Simulation summary

Task: estimate the r²SCAN+rVV10 result for Nb2CO2 (R-3m).
Answer: density 6.40 g/cm³, energy above competing phases 141 meV/atom, cohesive energy 7.22 eV/atom and states at Fermi level 0.18 per eV per atom

Q: What does PBE give for Heusler Pd2ZrAl (Fm-3m, cubic)?
A: The formation energy is -0.8 eV/atom.